{"compound": "amorphous In-Ga-Zn oxide (In:Ga:Zn = 1:4:1)", "system": "Ga atom (neighbours O at 1.83, 1.83, 1.86 and 1.97 Å; nearest metal Zn at 3.08 Å; 2.37 Å from the defect) at interstitial H (charge +1; as a hydroxyl; nearest metals Ga at 2.4 Å, Ga at 2.4 Å, Ga at 2.7 Å, In at 3.1 Å and Ga at 3.1 Å)", "method": "HSE06 on r2SCAN geometries", "remark": "such values missed their lab check; a learned potential made the glass", "quadrupole coupling C_Q of ⁷¹Ga [MHz]": 26.9, "field-gradient asymmetry η": 0.30}
{"compound": "MoO2I2* + Si* → MoO2I* + SiI* on Mo(111)", "method": "harmonic transition-state theory on optB88-vdW//rev-vdW-DF2", "remark": "the same calculation in rev-vdW-DF2 missed its lab check on barriers; a bond is so stretched that an adsorbate may be little more than its pieces; no saddle, and the path may rise further; a reactant or product has no intact minimum", "log10 of the forward rate constant in s⁻¹ (200 °C, per site at unit coverages)": -1.3, "log10 of the forward rate constant in s⁻¹ (300 °C, per site at unit coverages)": 1.0, "log10 of the forward rate constant in s⁻¹ (400 °C, per site at unit coverages)": 2.7}
{"compound": "B-Gd co-doped wurtzite AlN with 8.33% B and 8.33% Gd on the cation sites", "system": "zero stress, single Al40B4Gd4N48 SQS, lowest-energy unconstrained switching path found, 48 f.u. reversed", "method": "HSE06 on r2SCAN+rVV10 geometries", "remark": "4f levels left out", "calculated band gap (at the transition state) [eV]": 3.9}
{"compound": "half-monolayer (2×1) phase of O in triply coordinated sites on W(110)", "system": "O atom (in O2Ru; bonded to Ru, and to 3 W of the surface) of reacted RuO4 (split into O2Ru (on W) and 2 × O (on W)), coverage = 0.88/nm2", "method": "PBEsol ΔSCF on r2SCAN+rVV10 geometries", "remark": "its lab check passed, but had no case like this; other products may be lower", "core-level O 1s binding energy (from the Fermi level, calibrated to one measured line) [eV]": 530.93}
{"compound": "diffusion of the pair of substitutional Cu and a vacancy on Si sites along the (103)[010] symmetric tilt grain boundary in C11b WSi2", "method": "DFT (r2SCAN)", "remark": "not checked against measurements", "segregation energy from the same defect in bulk WSi2 (negative if bound) [eV]": -2.46}
{"compound": "gaseous Se(iPr)Cl", "system": "name: chloro(isopropyl)selenium", "method": "G0W0@ωB97X-D3(BJ)//ωB97X-D3(BJ)", "binding energy of occupied level 1 (counted from the highest, with levels of like energy grouped) [eV]": 8.7, "binding energy of occupied level 2 (counted from the highest, with levels of like energy grouped) [eV]": 10.8, "binding energy of occupied level 3 (counted from the highest, with levels of like energy grouped) [eV]": 12.3, "binding energy of occupied level 4 (counted from the highest, with levels of like energy grouped) [eV]": 12.6, "binding energy of occupied level 5 (counted from the highest, with levels of like energy grouped) [eV]": 12.9, "binding energy of occupied level 6 (counted from the highest, with levels of like energy grouped) [eV]": 13.6}
{"compound": "beta-Ga2O3", "space_group": "C2/m", "system": "Li on Ga's site next to a vacancy of O, on the Ga site with 4 O neighbours at a mean 1.84 Å and the O site with 3 Ga neighbours at a mean 1.91 Å, net spin 2 μB at charge +2 and 1 μB at charge +1", "method": "HISS", "remark": "such values missed their lab check", "emission width at 0 K (electron capture at charge +2) [eV]": 0.62}
{"compound": "the aqueous cleavage of the Si-Si bond of SiF3-SiH2PH2 (a cluster model of phosphorus-doped silicon) by F⁻", "system": "3 further explicit waters, etchant at 1 mol/L, an alternative to the lowest path found, associative path", "method": "LC-ωPBE-D3(BJ)/SMD//B3LYP-D4", "remark": "this method missed its lab check; rough, as a constrained structure stands in for a saddle", "Gibbs energy barrier at 25 °C (largest rise from the reactants or any minimum reached first) [kJ/mol]": 89.7}
{"compound": "bare Ir(111) substrate", "system": "ordered monolayer of the thiol C12H23F3S (R-SH → RS* + ½ H2, R = 12,12,12-trifluorododecyl)", "method": "rev-vdW-DF2", "remark": "not checked against measurements; a thicker slab probably binds a little more strongly; a small difference, which magnifies errors", "reaction energy per added molecule (on going from 3.14 to 3.93 per nm², negative if favourable) [eV]": -2.8, "reaction energy per added molecule (on going from 3.93 to 4.49 per nm², negative if favourable) [eV]": -1.9}
{"compound": "monoclinic HfO2", "space_group": "P2_1/c", "system": "Sr–S defect pair (Sr_Hf–S_O), defect charge 0, O site with CN = 3, host d(O–Hf) = 2.04–2.14 Å", "method": "DFT (r2SCAN)", "remark": "such values missed their lab check", "initial-state O 1s binding-energy shift from the perfect crystal (one atom 2.4 Å from the defect's centre) [eV]": -0.22, "initial-state O 1s binding-energy shift from the perfect crystal (one atom 2.5 Å from the defect's centre) [eV]": -0.57, "initial-state O 1s binding-energy shift from the perfect crystal (one atom 2.7 Å from the defect's centre) [eV]": -0.53, "initial-state O 1s binding-energy shift from the perfect crystal (one atom 2.8 Å from the defect's centre) [eV]": -0.55, "initial-state O 1s binding-energy shift from the perfect crystal (one atom 2.9 Å from the defect's centre) [eV]": 2.38, "initial-state O 1s binding-energy shift from the perfect crystal (one atom 3.2 Å from the defect's centre, the 3rd highest in value of 3 sorts there) [eV]": 0.06}
{"compound": "amorphous gallium-zinc oxide (1:1 Ga:Zn)", "system": "Ga atom (neighbours O at 1.80, 1.87 and 1.94 Å; H at 1.61 Å; nearest metal Ga at 3.19 Å; 1.61 Å from the defect) at an O vacancy holding two H (charge +2; as one H on metal and a hydroxyl; the missing O was bonded to 2 Ga and 1 Zn; nearest metals Ga at 1.8 Å, Zn at 2.2 Å, Ga at 2.9 Å, Zn at 3.1 Å and Ga at 3.2 Å)", "method": "DFT (r2SCAN)", "remark": "not checked against measurements; a learned potential made the glass; without the cell's charged background, about 0.2 eV higher per unit of positive charge; with the core hole its sign may differ", "initial-state Ga 1s binding-energy shift (relative to its element's mean in the defect-free film) [eV]": 0.66, "initial-state Ga 1s binding-energy shift (relative to the same atom without the defect) [eV]": 0.45}
{"compound": "alpha-cristobalite SiO2 (101) surface carrying 4.9 × 10¹⁴ single silanols/cm²", "system": "band of the rock of CH3 bonded to C (mixed with the skeletal bend at N bonded to two C and Hf; the 7th highest in wavenumber of 7 such; one mode per cell) at the reacting site after the step O-H* + Hf(NEt2)4 → O-Hf(NEt2)3* + HNEt2, in-plane cell area of 1.6 nm²", "method": "rev-vdW-DF2", "remark": "such values missed their lab check in r2SCAN+rVV10; the product may have lower forms; less sure, as it couples to atoms that were held", "harmonic wavenumber [cm-1]": 362}
{"compound": "alpha-GaN", "system": "Mn–As defect pair (Mn_Ga–As_N), charge -1, spin 5/2, about C3v symmetry, nucleus: Ga with 3 N at 1.94 to 1.95 Å and 1 As at 2.25 Å, 3.84 Å from the atom with the most spin, mean of 3 alike", "method": "PBEsol on HSE06 geometries", "quadrupole coupling eQVzz/h of ⁶⁹Ga [MHz]": -3.62, "net spin on the atom (in its Voronoi cell) [electrons]": 0.020}
{"compound": "silicon cluster SiH(SiH3)2-SiH3, first transition state of aqueous Si-Si bond oxidation by HO2⁻", "system": "2 further explicit waters, etchant at 1 mol/L, multistep oxidation; at this point: Si-O forms", "method": "B3LYP-D4/C-PCM", "Si-Si distance (bond to the leaving group) [Å]": 2.337, "magnitude of the imaginary frequency [cm-1]": 48}
{"compound": "rutile TiO2", "space_group": "P4_2/mnm", "system": "Tc-on-Ti substitution, charge +2, spin 1/2, about C2 symmetry, nucleus: Ti with 6 O at 1.93 to 2.07 Å, 3.63 Å from the atom with the most spin, mean of 4 alike", "method": "hybrid DFT (HSE06)", "remark": "not checked against measurements", "quadrupole coupling eQVzz/h of ⁴⁷Ti [MHz]": -22.9, "field-gradient asymmetry η": 0.81}
{"compound": "α-Ga2O3 (R-3c) with Hf on 3.12% of the Ga sites (1.3×10²¹ cm⁻³)", "system": "periodic array of neutral dopants, at the undoped r2SCAN lattice, no spin-orbit coupling", "method": "HSE06 on r2SCAN geometries", "remark": "this method missed its lab check", "Fermi level above the valence band edge [eV]": 5.902, "optical effective mass of the electrons [m_e]": 0.421, "unscreened plasma energy [eV]": 2.06}